First-principles data

LiBr(100) (Fm3̄m) covered by SrWO₄(001) (I4₁/a) by r²SCAN+rVV10 => work of separation 0.751 J/m², shortest distance across 1.98 Å, interface dipole -0.378 eV
P-4m2 Si3Ge(110) [diamond structure (100)] on P42/mnm SnO2(100) by r²SCAN+rVV10 => work of separation 1.99 J/m², shortest distance across 1.66 Å, interface dipole -1.23 eV
Pm-3n Mo3Si(111) on P-3m1 BaMg2P2(0001) by r²SCAN+rVV10 (remark: this method failed a lab check: work of separation) => work of separation 2.30 J/m²
LaYO₃(001) (Pnma) covered by CdZnTe₂(100) (P4̄m2) [zincblende (110)] by r²SCAN+rVV10 => work of separation 1.17 J/m², shortest distance across 1.94 Å